Simulation summary

crystal & system & method & remark & Bader charge of C (ground state) [e] & Bader charge of C (with the core hole, counting its charge) [e] & adsorbate's gain of Bader electrons with the core hole (which overstates the charge transfer) \\
\hline
α-cristobalite SiO$_{2}$(101) with 4.9 Q³ silanols/nm² & C atom (in C2H4O; bonded to H, O and C, and to O of the surface) of reacted MeCHO (turned into C2H5O2 (with OH from the slab, on Si)), surface coverage 0.61 nm⁻² & r2SCAN on r2SCAN+rVV10 geometries & other products may be lower & 1.05 & -0.03 & 0.63 \\
bare Ru(0001) & C atom (in C2H5N; bonded to 2 H and N, and to Ru of the surface) of the adsorbed product of the step NMe2* → MeN=CH2* + H* (earlier: NMe2 is adsorbed alone), coverage 0.99 per nm² & r2SCAN on r2SCAN+rVV10 geometries & the product may have lower forms & 0.18 & -0.72 & 0.78 \\